{"formula": "Si dangling bond (backed by three Si) with added H near the interface of HfO2/SiO2 on Si(001)", "case": "0.6 Å into the Si from interface 1, the upper (001) face of Si against SiO2", "xc": "HISS", "remark": "one site in one model; a lower structure may be missing; the same calculation in HSE06 missed its lab check", "energy change on passivation, with atoms exchanged with H2 molecules and the Fermi level at the centre of the silicon band gap (negative if energy is released) [eV]": -1.24}